First-principles data

With PBE0-D3(BJ)/SMD//B3LYP-D4, we obtain for the H3PO4-induced splitting of the Si–N bond in a water-solvated silicon nitride cluster (Si(NH2)F2-NHSiH3) (3 further explicit waters, etchant at 1 mol/L, associative path) (remark: this method missed its lab check; the change with temperature is unreliable; probably overstates the barrier, as another protonated group would leave first; ωB97M-V's Si-N barriers are far below those from measured etch rates) a log10 of the per-bond transition state theory rate in s⁻¹ at 80 °C in 1 M etchant of 6.9 and a log10 of the per-bond transition state theory rate in s⁻¹ at 160 °C in 1 M etchant of 6.3.
With r²SCAN, we obtain for a Zn atom (with a share of the trapped electrons; neighbours O at 1.95 and 1.99 Å; nearest metal Zn at 2.39 Å; 1.36 Å from the defect) at an O vacancy (charge 0; the missing O was bonded to 4 Zn; nearest metals Zn at 1.4 Å, Zn at 1.9 Å, Zn at 1.9 Å, Ga at 3.3 Å and Zn at 3.5 Å) in amorphous Ga-Zn oxide (Ga:Zn = 1:5) (remark: a learned potential made the glass) an additional s electron count in the atom's sphere compared with its defect-free value of 0.18.
With ωB97M-V/C-PCM//B3LYP-D4, we obtain for H3O⁺-promoted acid hydrolysis of the Si-Br bond of the halogen-etched Si model cluster SiH2(SiH3)-Br in water (3 further explicit waters, etchant at 1 mol/L, associative path) (remark: this method missed its lab check; rough, as its top isn't a saddle; probably too high, as the hydronium must stay beside the bond) a Gibbs free energy barrier at 25 °C (largest rise from the reactants or any preceding minimum) of 69.2 kJ/mol and a log10 of the per-bond transition state theory rate in s⁻¹ at 25 °C in 1 M etchant of 0.7.
With PBE0-D3(BJ), we obtain for the gas-phase reaction PCl3 → PCl2 + Cl a bond dissociation enthalpy at 298 K of 316.3 kJ/mol and an entropy of reaction, ΔS_rxn (T = 298 K, P = 1 bar) of 140 J/(mol K).
Calculations on the gas-phase dissociation MeCpH⁺ → C5H5⁺ (SMILES [C]1=CC=CC1) + CH3 (parent molecule: 1-methylcyclopentadiene) with ωB97M-V//ωB97X-D3(BJ) (remark: not checked against measurements; a ground state's spin is unsure) yield an E_diss at 0 K of 5.01 eV.
Calculations on the boron–magnesium neutral-atom pair in isolation (lowest electronic state found, relative to the separate atoms) with scalar-relativistic PBE0 (remark: not checked against measurements) yield an interaction energy at a separation of 2.2 Å of -0.623 eV.
Calculations on an O atom (bonded to 1 In and 2 Zn; 3.01 Å from the defect) at an O vacancy (charge 0; the missing O was bonded to 1 Ga and 2 Zn; nearest metals Zn at 1.5 Å, Ga at 1.7 Å, Zn at 1.9 Å, Zn at 3.2 Å and Zn at 3.5 Å) in InGaZnO4 (amorphous, quench rate = 3 K/ps) with HSE06 on r²SCAN geometries (remark: such values missed their lab check; a learned potential made the glass) yield a ¹⁷O QCC (C_Q) of -2.95 MHz.
Calculations on the gas-phase ion-pair formation e⁻ + Ca(OH) → Ca⁺ + OH⁻ + e⁻ with r²SCAN-D4//ωB97X-D3(BJ) (remark: not checked against measurements) yield a thermochemical threshold E_th(0 K) of 8.59 eV.
With ωB97M-V//ωB97X-D3(BJ), we obtain for the gas-phase ion-pair formation e⁻ + SeHCl → SeCl⁺ + H⁻ + e⁻ (remark: not checked against measurements) a thermochemical threshold E_th(0 K) of 11.54 eV.
Calculations on the F_O defect in a-In-Ga-Zn-O with a cation ratio of In:Ga:Zn = 3:1:1 (charge +1, as a fluoride ion, with F bonded to Zn at 2.03 Å, In at 2.18 Å, Zn at 2.29 Å) with r²SCAN (remark: a learned potential made the glass) yield a largest harmonic vibrational wavenumber with only the defect atoms free to move of 366 1/cm and a net atomic charge of that F from Bader analysis of -0.79 e.
With r²SCAN ΔSCF on HSE06 geometries, we obtain for an Al atom (bonded to 4 O at 1.70 to 1.85 Å; 4.4 Å from the defect's centre; 1.2 Å into the amorphous Al2O3 from the interface) at interstitial H (charge +1; 0.4 Å into the amorphous Al2O3 from the interface) in a stack of amorphous SiO2 with an amorphous Al2O3 overlayer (remark: atoms' shifts narrowly missed their lab check; one small model of the interface; the frozen core made Al's shifts 12% off in test molecules) an Al 2p chemical shift from the average binding energy in the bulk-like region of the amorphous Al2O3 in the absence of the defect of 0.68 eV.
Calculations on CH2C(a) → CHC(a) + H(a) on the (110) face of CsCl-prototype RuSi terminated by both Ru and Si with rev-vdW-DF2 (remark: this method missed its lab check) yield an intrinsic activation energy of the surface step, from the adsorbed reactant of 1.44 eV.
Calculations on Be-doped tetragonal (P42/nmc) ZrO2 with Be on 3.12% of cation sites and compensating vacancies on 1.56% of O sites (stress-free, one quasi-random Zr31BeO63 cell) with HSE06 on r²SCAN+rVV10 geometries (remark: the same calculation in r2SCAN+rVV10 missed its lab check) yield a ΔE relative to the polar Pca2_1 phase of 2.5 meV per formula unit.
With CCSD(T)//ωB97X-D3(BJ), we obtain for electron-induced ion-pair dissociation of gaseous C2F2 into CF⁺ and CF⁻ (parent molecule: difluoroacetylene) (remark: not checked against measurements) a thermochemical threshold E_th(0 K) of 13.50 eV.
Calculations on the reaction Al(CH3)3F* + TaF4* → Al(CH3)2F* + Ta(CH3)F4* on Al-terminated Al3Ta(110) with r²SCAN+rVV10//rev-vdW-DF2 (remark: this method puts whole depositions too far uphill) yield a Δ_rE for separately adsorbed species of -0.67 eV.
Calculations on pseudomorphic Ir/Au(100) (2 monolayers) with r²SCAN+rVV10 yield an electron work function of 5.90 eV, a nearest-neighbor distance from the first layer to substrate Au of 2.86 Å, a net Bader charge per atom of the first layer of 0.10 e, an absolute value of the Hirshfeld-projected spin moment per atom, top layer of 0.21 μ_B and a top-layer d-band center, ε_d − E_F of -2.10 eV.